DFT results

[r2SCAN+rVV10] hydrogenated amorphous carbon (a-C:H) with 36% H (modelled as C96H54), reaction C=C + H2O → C(OH)-CH of one molecule with one C=C bond, at one 1.34 Å bond picked as typical, with the attacked C bonded to 1 H and 2 C, and the double bond's other C to 3 C at angles of 117° and 126° to the bond, at the transition state (remark: the glass is a bond-switching model): net Bader charge of the carbon atom under attack = -0.02 e, Bader charge of the double bond's other C = -0.03 e, atoms-in-molecules (AIM) net charge of the molecule's oxygen = -1.12 e, net Bader charge on the transferring H = 0.26 e